First-principles data

According to AM05, neutral C at an interstitial site in fluorite-type NiSi₂ (24-atom supercell, Ni-rich conditions) (remark: doubtful: it includes the strain energy of another functional's geometry) has a formation energy of 3.92 eV.